{"compound": "HgSiF6", "space_group": "R-3", "method": "r2SCAN", "electronic permittivity by r2SCAN": 2.38}
{"compound": "MgIn2SnN4", "space_group": "Pmn2_1", "method": "r2SCAN", "electronic permittivity by r2SCAN": 6.60}
{"compound": "Rb2MgCl4", "space_group": "Pnma", "method": "r2SCAN", "electronic permittivity by r2SCAN": 2.06}
{"compound": "α-BeSO4", "method": "r2SCAN", "electronic permittivity by r2SCAN": 2.38}
{"compound": "PbBi12O20", "space_group": "I23", "method": "r2SCAN", "electronic permittivity by r2SCAN": 5.71}
{"compound": "RbBiF4", "space_group": "Ama2", "method": "r2SCAN", "electronic permittivity by r2SCAN": 2.36}
{"compound": "Al3AsSe2S", "space_group": "Cm", "method": "r2SCAN", "electronic permittivity by r2SCAN": 5.75}
{"compound": "inverse spinel Mg2SnO4", "space_group": "Imma", "method": "r2SCAN", "electronic permittivity by r2SCAN": 3.24}
{"compound": "MgGa2Te4", "space_group": "R-3m", "method": "r2SCAN", "electronic permittivity by r2SCAN": 8.84}
{"compound": "LaSnSbO6", "space_group": "P312", "method": "r2SCAN", "electronic permittivity by r2SCAN": 3.69}
{"compound": "LiAsP2S6", "space_group": "R3", "method": "r2SCAN", "electronic permittivity by r2SCAN": 6.57}
{"compound": "NaB3Se5", "space_group": "Pna2_1", "method": "r2SCAN", "electronic permittivity by r2SCAN": 4.91}
{"compound": "BeSiSe3", "space_group": "Cc", "method": "r2SCAN", "electronic permittivity by r2SCAN": 6.56}
{"compound": "Na2S3", "space_group": "C2/c", "method": "r2SCAN", "electronic permittivity by r2SCAN": 4.16}